DFT results

## MgCdS<sub>2</sub> (space group P-4m2, No. 115)
r2SCAN results
remark: signs depend on the cell's orientation
piezoelectric coefficient d<sub>15</sub>: 10.4 pC/N
piezoelectric coefficient d<sub>31</sub>: 5.7 pC/N

## scheelite-type YVO<sub>4</sub> (space group I4<sub>1</sub>/a, No. 88), calculated at 600 K
r2SCAN results
third-order anharmonic force in classically sampled thermal configurations as a percent of the harmonic force: 20
percentage share of four-phonon interactions in the scattering of heat-conducting phonons: 7
wave-like tunneling share of κ<sub>L</sub> in percent: 17

## Zn<sub>2</sub>Sn<sub>2</sub>SbP<sub>3</sub> (space group C2, No. 5), electron carriers
HSE06 + spin-orbit coupling results
Seebeck coefficient at room temperature and a carrier concentration of 1e+18 cm⁻³: -217 uV/K
Seebeck coefficient at room temperature and a carrier concentration of 1e+19 cm⁻³: -93 uV/K
Seebeck coefficient at room temperature and a carrier concentration of 1e+20 cm⁻³: -62 uV/K

## RhTeCl (space group C2/m, No. 12)
r2SCAN+rVV10 results
square root of the a-axis mean-square displacement of Cl at 298 K: 0.115 angstrom
√⟨u_b²⟩ of Cl at 298 K: 0.103 angstrom
rms vibrational amplitude of chlorine in the c direction at 298 K: 0.101 angstrom

## BaO<sub>3</sub> (space group Aea2, No. 41)
r2SCAN results
Fröhlich α (electrons): 5.95
hole polaron coupling constant (Froehlich alpha): 8.27
mean polar LO phonon energy: 30 meV

## TlSmS<sub>2</sub> (space group R-3m, No. 166), hole carriers
HSE06 results
Seebeck coefficient at room temperature and a carrier concentration of 1e+18 cm⁻³: 358 uV/K
Seebeck coefficient at room temperature and a carrier concentration of 1e+19 cm⁻³: 173 uV/K
Seebeck coefficient at room temperature and a carrier concentration of 1e+20 cm⁻³: 51 uV/K

## BaMn2(P2O7)2 (space group P-1)
r2SCAN+U results
net magnetization: 0.00 μ_B/atom

## NdTa7O19 (space group P-6c2)
HSE06 results
electronic part of the relative permittivity (ε<sub>el</sub>): 4.69
RI: 2.17
optical birefringence: 0.062
normal-incidence reflectance below the band gap: 0.136
α<sub>el</sub>: 44.3 Å³ per formula unit

## YFeF5 (space group C2/c)
r2SCAN+U and HSE06 results
vibrational frequency with the highest IR intensity: 481 cm-1
maximum IR mode intensity: 656 km/mol
ΣI_IR: 2042 km/mol
highest polar longitudinal optical phonon frequency: 630 cm-1

## Sr<sub>3</sub>Si<sub>2</sub>B<sub>6</sub>O<sub>16</sub> (space group P-1, No. 2), calculated at 300 K
r2SCAN results
κ<sub>L</sub> along a: 5.5 W/mK
LTC along the b-axis: 3.1 W/mK
κ<sub>lat</sub> (c axis): 5.9 W/mK

## CrAsO<sub>4</sub> (space group Imma, No. 74)
r2SCAN+U results
formation energy per atom: -1.82 eV/atom
experiment: CrAsO4 (phase not stated): formation enthalpy -1062.1 kJ/mol (298.15 K)

## Ti<sub>2</sub>GeSi (space group P2<sub>1</sub>/m, No. 11), calculated at 300 K
r2SCAN results
third-order anharmonic force in classically sampled thermal configurations as a percent of the harmonic force: 13
percentage share of four-phonon interactions in the scattering of heat-conducting phonons: 3
wave-like tunneling share of κ<sub>L</sub> in percent: 1

## TlCrF<sub>4</sub> (space group C2/c, No. 15)
r2SCAN+U results
net magnetization: 0.00 μ_B/atom

## NiSeO<sub>3</sub> (space group Pnma, No. 62), calculated at 600 K
r2SCAN+U results
third-order anharmonic force in classically sampled thermal configurations as a percent of the harmonic force: 20
percentage share of four-phonon interactions in the scattering of heat-conducting phonons: 8
wave-like tunneling share of κ<sub>L</sub> in percent: 15

## Ag<sub>2</sub>BeSnS<sub>4</sub> (space group I-42m, No. 121)
r2SCAN results
position of the strongest Raman peak: 327 cm-1
percentage share of the strongest Raman line in the spectrum's area: 58
absolute Raman efficiency of the dominant peak: 14000 ×10⁻⁹ per cm per sr
Raman efficiency (total): 24000 ×10⁻⁹ per cm per sr
Tr(ε<sub>∞</sub>)/3: 6.65

## YSbF8 (space group P21/m)
r2SCAN results
vibrational frequency with the highest IR intensity: 616 cm-1
maximum IR mode intensity: 330 km/mol
ΣI_IR: 2361 km/mol
highest polar longitudinal optical phonon frequency: 722 cm-1